DFT results

| Compound | System | Theory | Remark | Surface-normal component of the infrared intensity per cell [km/mol] |
|---|---|---|---|---|
| low-cristobalite SiO₂(101) (single-silanol coverage: 4.9 nm⁻²) | band of the antisymmetric C-H stretch of CH3 bonded to C (2 modes per cell) at the reacting site after the step O-H* + Ru(EtCp)(dmpd) → O-Ru(EtCp)* + Hdmpd (dmpd = 2,4-dimethylpentadienyl), 1.6 nm² surface cell | PBEsol | not checked against measurements; the product may have lower forms | 2.9 |